First-principles data

Compound & Symmetry & System & Method & Remark & Result \\
\hline
rutile germania & - & Mn(Ge) center, in its lowest form at each charge & DD-r2SCAN & not checked against measurements & relaxation volume (charge 0) -0.1 Å³ \\
HfSiO4 & I41/amd & La on Hf's site, in its lowest form at each charge & HSEsol & not checked against measurements & relaxation volume (charge -1, Fermi level at the valence band top) 17.4 Å³; relaxation volume (charge -1, Fermi level at the conduction band bottom) 13.8 Å³; slope of the formation energy with tensile biaxial strain in the (001) plane (charge -1, Fermi level at the valence band top) -364 meV/%; slope of the formation energy with tensile strain under uniaxial stress along [100] (charge -1, Fermi level at the valence band top) -172 meV/% \\
wurtzite AlN & P63mc & interstitial Pt, in the lowest form on its migration path & PBEsol & not checked against measurements & relaxation volume (charge 0) 19.1 Å³ \\
cubic GaAs (gallium(III) arsenide) & F-43m & substitutional Y on the Ga site at the (111) intrinsic stacking fault, charge 0 & r2SCAN (VASP) & - & relaxation volume (far from the fault) 21.0 Å³ \\
β-silicon nitride & - & Hf(Si) center, in its lowest form at each charge & r2SCAN & not checked against measurements & relaxation volume (charge -1, Fermi level at the valence band top) 13.8 Å³; relaxation volume (charge -1, Fermi level at the conduction band bottom) 11.5 Å³ \\
diamond cubic Si & Fd-3m & N on Si's site next to a vacancy of Si, in its lowest form at each charge & r2SCAN & the spin is unsure & relaxation volume (charge -1, Fermi level at the valence band top) -39.8 Å³; relaxation volume (charge -1, Fermi level at the conduction band bottom) -37.0 Å³; slope of the formation energy with tensile biaxial strain in the (001) plane (charge -1, Fermi level at the valence band top, minimum over orientations) 213 meV/%; slope of the formation energy with tensile biaxial strain in the (001) plane (charge -1, Fermi level at the valence band top, maximum over orientations) 351 meV/%; slope of the formation energy with tensile strain under uniaxial stress along [110] (charge -1, Fermi level at the valence band top, minimum over orientations) 40 meV/%; slope of the formation energy with tensile strain under uniaxial stress along [110] (charge -1, Fermi level at the valence band top, maximum over orientations) 289 meV/% \\
monoclinic gallium(III) oxide & - & C(O)-Li(i) complex, in its lowest form at each charge & DD-r2SCAN & not checked against measurements & relaxation volume (charge -1, Fermi level at the valence band top) 14.4 Å³; relaxation volume (charge -1, Fermi level at the conduction band bottom) 7.2 Å³; slope of the formation energy with tensile biaxial strain in the (001) plane (charge -1, Fermi level at the valence band top) -295 meV/%; slope of the formation energy with tensile strain under uniaxial stress along [100] (charge -1, Fermi level at the valence band top) -157 meV/% \\
4H-silicon carbide & - & Ti(i) center, in the lowest form on its migration path & r2SCAN & not checked against measurements & relaxation volume (charge +2, Fermi level at the valence band top) 13.0 Å³; relaxation volume (charge +2, Fermi level at the conduction band bottom) 13.7 Å³ \\
MgO & Fm-3m & Li on Mg's site, in its lowest form at each charge & DD-r2SCAN & not checked against measurements & relaxation volume (charge 0) 0.8 Å³ \\
wurtzite gallium(III) nitride & P63mc & O(i) center, in the lowest form on its migration path & PBEsol & a rival form or path lies close; not checked against measurements & relaxation volume (charge 0) 10.5 Å³ \\
monoclinic hafnia & P21/c & Au(i) center, in its lowest form at each charge & r2SCAN & not checked against measurements & relaxation volume (charge +3, Fermi level at the valence band top) 14.2 Å³; relaxation volume (charge +3, Fermi level at the conduction band bottom) 16.8 Å³; slope of the formation energy with tensile biaxial strain in the (001) plane (charge +3, Fermi level at the valence band top) -258 meV/%; slope of the formation energy with tensile strain under uniaxial stress along [100] (charge +3, Fermi level at the valence band top) -70 meV/% \\
hexagonal Ru (ruthenium metal) & P63/mmc & V_Ru at the maximum of the generalized stacking fault energy curve for 1/3[1-100] slip on (0001) & r2SCAN & - & relaxation volume (far from the fault) -4.2 Å³ \\
monoclinic HfZrO4 (HZO) & Pc & Zn(i) center, an ordered alloy, in the lowest form on its migration path & PBEsol & a rival form or path lies close; not checked against measurements & relaxation volume (charge 0) 11.5 Å³ \\
B20 cobalt monosilicide & P213 & Pd(Co) center & r2SCAN & not checked against measurements & relaxation volume 6.3 Å³; slope of the formation energy with tensile biaxial strain in the (001) plane -120 meV/%; slope of the formation energy with tensile strain under uniaxial stress along [100] -43 meV/% \\
Nb & Im-3m & W on Nb's site next to a vacancy of Nb, in the lowest form on its migration path & r2SCAN & a rival form or path lies close; the same calculation in PBEsol missed its lab check & relaxation volume -10.1 Å³ \\
theta-aluminum oxide & - & V(Al) center, in its lowest form at each charge & r2SCAN & not checked against measurements & relaxation volume (charge -1, Fermi level at the valence band top) -2.9 Å³; relaxation volume (charge -1, Fermi level at the conduction band bottom) -10.1 Å³ \\
InGaZnO4 & P2/m & vacancy of In, with its cations ordered, in its lowest form at each charge & HSE06 & not checked against measurements & relaxation volume (charge -2, Fermi level at the valence band top) 1.9 Å³; relaxation volume (charge -2, Fermi level at the conduction band bottom) -5.5 Å³ \\
c-indium(III) oxide & - & B(i) center, in the lowest form on its migration path & PBEsol & a rival form or path lies close; not checked against measurements & relaxation volume (charge +3, Fermi level at the valence band top) 16.6 Å³; relaxation volume (charge +3, Fermi level at the conduction band bottom) 32.5 Å³ \\
α-quartz SiO2 & P3221 & Te on O's site, in its lowest form at each charge & DD-r2SCAN & not checked against measurements & relaxation volume (charge +1, Fermi level at the valence band top) 38.5 Å³; relaxation volume (charge +1, Fermi level at the conduction band bottom) 59.1 Å³ \\
cubic Al (aluminum) & Fm-3m & Cu(Al)-V(Al) complex, in the lowest form on its migration path & RPBE & a rival form or path lies close; the same calculation in PBEsol missed its lab check & relaxation volume -10.6 Å³ \\
tetragonal LaSi2 (lanthanum disilicide) & I41/amd & C(i) center & r2SCAN & - & relaxation volume (216-site supercell) 15.1 Å³; distance from the defect atom to the nearest Si atom 1.74 Å; Bader charge of the C defect atom -2.62 e \\
ZrSi2 & Cmcm & off-center N on Si's site, the 4c Si site whose nearest neighbor is Si at 2.60 Å & r2SCAN & - & relaxation volume (216-site supercell) 0.6 Å³; distance from the defect atom to the nearest Si atom 1.84 Å; displacement of the N defect atom from the center of its site 0.83 Å; Bader charge of the N defect atom -2.00 e \\
NiSi2 & Fm-3m & As on Si's site & PBEsol & not checked against measurements & relaxation volume 5.1 Å³; slope of the formation energy with tensile biaxial strain in the (001) plane -29 meV/%; slope of the formation energy with tensile strain under uniaxial stress along [100] -9 meV/% \\
Ge & Fd-3m & C on Ge's site at the extrinsic stacking fault on (111), charge 0 & r2SCAN (VASP) & - & relaxation volume (far from the fault) -26.2 Å³ \\
CuAu-type InGaAs2 & - & Si(In)-V(Ga) complex, an ordered alloy, in its lowest form at each charge & DD-r2SCAN & not checked against measurements & relaxation volume (charge -2, Fermi level at the valence band top) -28.2 Å³; relaxation volume (charge -2, Fermi level at the conduction band bottom) -60.1 Å³; slope of the formation energy with tensile biaxial strain in the (001) plane (charge -2, Fermi level at the valence band top) 153 meV/%; slope of the formation energy with tensile strain under uniaxial stress along [100] of the tetragonal cell (charge -2, Fermi level at the valence band top, minimum over orientations) 74 meV/%; slope of the formation energy with tensile strain under uniaxial stress along [100] of the tetragonal cell (charge -2, Fermi level at the valence band top, maximum over orientations) 76 meV/% \\
Cu & Fm-3m & Ti on Cu's site next to a vacancy of Cu, in the lowest form on its migration path & r2SCAN & a rival form or path lies close; the same calculation in PBEsol missed its lab check & relaxation volume 0.5 Å³ \\
cubic Ni3Al (trinickel aluminide) & Pm-3m & H(i) center, most stable site, H next to 6 Ni & r2SCAN & run without spin, though r2SCAN would give the crystal moments; rough, from a coarse k-mesh & relaxation volume 2.0 Å³ \\
tetragonal rutile stannic oxide & - & F(O)-V(O) complex, in the lowest form on its migration path & PBEsol & the pair may not be bound; a rival form or path lies close; not checked against measurements & relaxation volume (charge +3, Fermi level at the valence band top) 2.1 Å³; relaxation volume (charge +3, Fermi level at the conduction band bottom) 27.9 Å³ \\
orthorhombic NiSi (nickel monosilicide) & Pnma & interstitial N (N(i)) diffusion, at the highest saddle for diffusion in three dimensions, N next to 2 Si and 2 Ni & r2SCAN & rough, from a coarse k-mesh & relaxation volume 10.1 Å³ \\
sphalerite (zinc sulphide) & - & V(S) center, in its lowest form at each charge & DD-r2SCAN & not checked against measurements & relaxation volume (charge -1, Fermi level at the valence band top) -23.7 Å³; relaxation volume (charge -1, Fermi level at the conduction band bottom) -33.6 Å³; slope of the formation energy with tensile biaxial strain in the (001) plane (charge -1, Fermi level at the valence band top, minimum over orientations) 56 meV/%; slope of the formation energy with tensile biaxial strain in the (001) plane (charge -1, Fermi level at the valence band top, maximum over orientations) 172 meV/%; slope of the formation energy with tensile strain under uniaxial stress along [110] (charge -1, Fermi level at the valence band top, minimum over orientations) 29 meV/%; slope of the formation energy with tensile strain under uniaxial stress along [110] (charge -1, Fermi level at the valence band top, maximum over orientations) 88 meV/% \\
zincblende boron nitride & - & C(N)-V(B) complex, in its lowest form at each charge & DD-r2SCAN & not checked against measurements & relaxation volume (charge -1, Fermi level at the valence band top) 2.7 Å³; relaxation volume (charge -1, Fermi level at the conduction band bottom) 2.1 Å³; slope of the formation energy with tensile biaxial strain in the (001) plane (charge -1, Fermi level at the valence band top, minimum over orientations) -159 meV/%; slope of the formation energy with tensile biaxial strain in the (001) plane (charge -1, Fermi level at the valence band top, maximum over orientations) -83 meV/%; slope of the formation energy with tensile strain under uniaxial stress along [110] (charge -1, Fermi level at the valence band top, minimum over orientations) -148 meV/%; slope of the formation energy with tensile strain under uniaxial stress along [110] (charge -1, Fermi level at the valence band top, maximum over orientations) -2 meV/% \\
wurtzite zinc(II) oxide & - & Y(Zn) center, in its lowest form at each charge & DD-r2SCAN & not checked against measurements & relaxation volume (charge +1, Fermi level at the valence band top) 11.2 Å³; relaxation volume (charge +1, Fermi level at the conduction band bottom) 13.7 Å³; slope of the formation energy with tensile biaxial strain in the (001) plane (charge +1, Fermi level at the valence band top) -176 meV/%; slope of the formation energy with tensile strain under uniaxial stress along [100] (charge +1, Fermi level at the valence band top) -48 meV/% \\